First-principles data

Task: estimate the scalar-relativistic PBE0 result for a pair of neutral Ag and Pb atoms in vacuum (lowest electronic state found, relative to the separate atoms) (remark: not checked against measurements; lacks spin-orbit coupling, which matters here).
Answer: potential energy of interaction with the atoms 2 Å apart 2.690 eV, potential energy of interaction with the atoms 2.2 Å apart -0.076 eV and potential energy of interaction with the atoms 2.4 Å apart -1.186 eV

Task: estimate the ωB97M-V/SMD//B3LYP-D4 with no outer waters result for [Si(C2H3NO2)(OH)3]⁻(aq) (trigonal bipyramidal, singlet, ligand bound by 1 O on N and 1 carbonyl O; ligand, in any protonation state: acetohydroxamate).
Answer: Wiberg bond order from Si to the ligand's O on N 0.64, Wiberg bond order from Si to the ligand's carbonyl O 0.47, Si–OH Wiberg bond index (min) 0.60 and largest Si–hydroxide Wiberg bond order 0.68

Q: What does a collision-limit estimate on r2SCAN-D4//PBE0-D3(BJ) give for the gas-phase reaction CrCl3 → CrCl2 + Cl (remark: not checked against measurements)?
A: The maximum possible log10 k∞ at 200 °C, k∞ in s⁻¹ is -18.5, the maximum possible log10 k∞ at 300 °C, k∞ in s⁻¹ is -12.3 and the maximum possible log10 k∞ at 400 °C, k∞ in s⁻¹ is -8.0.

Task: estimate the LAK on r2SCAN geometries result for a Zn atom (neighbours O at 1.85, 1.92, 2.01 and 2.48 Å; nearest metal Zn at 2.98 Å; 1.92 Å from the defect) at an O vacancy (charge +2; the missing O was bonded to 3 In and 1 Zn; nearest metals Zn at 1.9 Å, In at 2.3 Å, In at 2.6 Å, In at 2.7 Å and In at 3.2 Å) in amorphous In-Zn oxide (In:Zn = 2:1) (remark: such values missed their lab check; a learned potential made the glass).
Answer: ⁶⁷Zn quadrupole coupling C_Q (eQV_zz/h) 48.3 MHz and EFG asymmetry parameter η 0.58